Calculated properties

compound, symmetry, case, method, computed widest DOS gap near the Fermi level EF [eV], computed energy separation between the highest filled and lowest empty states [eV], total spin magnetic moment of the cell [μB], maximum local spin moment [μB]
NaBi₂TaO₆, R3, "neutral missing tantalum atom, 40-atom simulation cell", HSE06, 2.126, 0.000, 1, 0.067